formula & space group & system & functional & remark & result \\
\hline
Mo2Co3Pt & P-6m2 & - & PBEsol+DMFT & - & largest persistent d-electron local moment in the paramagnet 0.647 μB; largest instantaneous d-shell magnetic moment 1.767 μB; quasiparticle mass renormalization 1.806 \\
orthorhombic tantalum hafnium carbide Ta3HfC4 & Pmmm & - & PET-MAD-S 1.6 (machine-learned potential) & - & enthalpy of formation -0.84 eV/atom \\
monoclinic ordered In0.5Ga0.25Al0.25P & Cm & (100) biaxial strain, ε = -3.6% & GFN1-xTB (tight binding) & - & mean atomic volume 22.7 A^3/atom \\
monoclinic cesium copper fluoride CsCuF5 & C2/m & with the lattice vectors of CsAgF5 & HSE06 & without LO-TO splitting & highest optical phonon frequency at Γ 682 cm-1 \\
monoclinic Ge4SnSi2C & Pm & - & LDA & - & electronic density of states near the Fermi level (within about 0.4 eV) 0.244 states/eV per atom; ΔH_mix relative to Ge4Si3C (Pm) and Ge4Sn3C (Pm) 71.10 meV per atom \\
tetragonal Ru2CuAl intermetallic & P4/mmm & - & HSE06 & doubtful: it includes the strain energy of another functional's geometry & enthalpy of formation -0.17 eV/atom \\
cubic AlB3N4 & P-43m & - & GFN1-xTB (tight binding) & - & calculated E_g 5.23 eV \\
Ba5Bi2OTe & P4/mmm & - & PBEsol & without LO-TO splitting & highest optical phonon frequency at Γ 211 cm-1 \\